DFT results

Task: estimate the TASK result for MgHg2S3 in No. 9.
Answer: onset of strong absorption (10 per μm) 2.911 eV, reflectance at 589 nm 19.62 %, refractive index at 589 nm 2.554, extinction coefficient at 589 nm 0.282, refractive index at 193 nm 1.809 and extinction coefficient at 193 nm 0.307

Q: What does r2SCAN meta-GGA give for Sr2Ca2Bi2Se in I4/mmm (at 4 GPa)?
A: The onset of strong absorption (10 per μm) is 1.619 eV, the reflectance at 589 nm is 35.72 %, the refractive index at 589 nm is 3.725, the extinction coefficient at 589 nm is 0.925, the refractive index at 193 nm is 1.127 and the extinction coefficient at 193 nm is 1.707.

Q: What does evGW0@r²SCAN give for Sr2OTe in No. 129?
A: The onset of strong absorption (10 per μm) is 4.516 eV, the reflectance at 589 nm is 13.51 %, the refractive index at 589 nm is 2.163, the extinction coefficient at 589 nm is 0.000, the refractive index at 193 nm is 2.310 and the extinction coefficient at 193 nm is 1.405.

Q: What does MGGAC give for K2CaPbI6 in No. 225?
A: The onset of strong absorption (10 per μm) is 4.201 eV, the reflectance at 589 nm is 9.829 %, the refractive index at 589 nm is 1.913, the extinction coefficient at 589 nm is 0.000, the refractive index at 193 nm is 1.193 and the extinction coefficient at 193 nm is 1.086.

Task: estimate the r2SCAN meta-GGA result for Yb4Sb2O in No. 139 (using the Yb4As2O cell parameters).
Answer: onset of strong absorption (10 per μm) 1.832 eV, reflectance at 589 nm 32.76 %, refractive index at 589 nm 3.470, extinction coefficient at 589 nm 0.813, refractive index at 193 nm 1.839 and extinction coefficient at 193 nm 1.757

Task: estimate the DFT-LDA result for Y5AgSe8 in No. 82.
Answer: onset of strong absorption (10 per μm) 2.052 eV, reflectance at 589 nm 39.04 %, refractive index at 589 nm 4.260, extinction coefficient at 589 nm 0.536, refractive index at 193 nm 1.577 and extinction coefficient at 193 nm 2.183

Q: What does HSE06 hybrid DFT give for YCoZn4 in F-43m?
A: The onset of strong absorption (10 per μm) is 1.069 eV, the reflectance at 589 nm is 58.98 %, the refractive index at 589 nm is 4.943, the extinction coefficient at 589 nm is 3.588, the refractive index at 193 nm is 1.021 and the extinction coefficient at 193 nm is 1.842.

Task: estimate the PBEsol0 result for distrontium stannate (Sr2SnO4) in No. 138 (uniaxially strained by +0.5% along [001]).
Answer: onset of strong absorption (10 per μm) 6.135 eV, reflectance at 589 nm 8.392 %, refractive index at 589 nm 1.816, extinction coefficient at 589 nm 0.000, refractive index at 193 nm 2.166 and extinction coefficient at 193 nm 0.207

Q: What does TPSS give for LiYO2 in No. 129 (using the LiBiO2 cell parameters)?
A: The onset of strong absorption (10 per μm) is 4.927 eV, the reflectance at 589 nm is 11.51 %, the refractive index at 589 nm is 2.027, the extinction coefficient at 589 nm is 0.011, the refractive index at 193 nm is 2.620 and the extinction coefficient at 193 nm is 0.806.

Q: What does MGGAC give for Rb2InBiBr6 in Fm-3m (on the lattice of Rb2InBiI6)?
A: The onset of strong absorption (10 per μm) is 2.952 eV, the reflectance at 589 nm is 12.07 %, the refractive index at 589 nm is 2.064, the extinction coefficient at 589 nm is 0.001, the refractive index at 193 nm is 0.902 and the extinction coefficient at 193 nm is 0.456.

Q: What does HSE06 hybrid DFT give for bismuth orthotantalate (BiTaO4) in No. 141?
A: The onset of strong absorption (10 per μm) is 5.209 eV, the reflectance at 589 nm is 12.39 %, the refractive index at 589 nm is 2.087, the extinction coefficient at 589 nm is 0.000, the refractive index at 193 nm is 2.888 and the extinction coefficient at 193 nm is 1.055.

Q: What does HSE06 hybrid DFT give for CaSeF6 in No. 12?
A: The onset of strong absorption (10 per μm) is 6.067 eV, the reflectance at 589 nm is 5.018 %, the refractive index at 589 nm is 1.577, the extinction coefficient at 589 nm is 0.000, the refractive index at 193 nm is 2.581 and the extinction coefficient at 193 nm is 1.647.

Task: estimate the r2SCAN meta-GGA result for Sb2S3 in R-3c.
Answer: onset of strong absorption (10 per μm) 1.948 eV, reflectance at 589 nm 37.23 %, refractive index at 589 nm 4.039, extinction coefficient at 589 nm 0.587, refractive index at 193 nm 1.220 and extinction coefficient at 193 nm 1.550
Experiment gives Sb2S3 (amorphous) a refractive index of 3.148 (at 633 nm, ellipsometry).

Task: estimate the sX-LDA result for Zn3HgSe2Te2 in No. 38 (using the Cd3HgSe2Te2 cell parameters).
Answer: onset of strong absorption (10 per μm) 2.072 eV, reflectance at 589 nm 29.85 %, refractive index at 589 nm 3.326, extinction coefficient at 589 nm 0.500, refractive index at 193 nm 1.909 and extinction coefficient at 193 nm 1.627

Task: estimate the LAK result for KBaAgHfS4 in P-42c.
Answer: onset of strong absorption (10 per μm) 3.446 eV, reflectance at 589 nm 16.86 %, refractive index at 589 nm 2.393, extinction coefficient at 589 nm 0.004, refractive index at 193 nm 1.994 and extinction coefficient at 193 nm 1.278

Q: What does DFT (PBEsol) give for In3Al2P3As2 in Cm?
A: The onset of strong absorption (10 per μm) is 2.194 eV, the reflectance at 589 nm is 37.15 %, the refractive index at 589 nm is 4.086, the extinction coefficient at 589 nm is 0.366, the refractive index at 193 nm is 1.103 and the extinction coefficient at 193 nm is 2.500.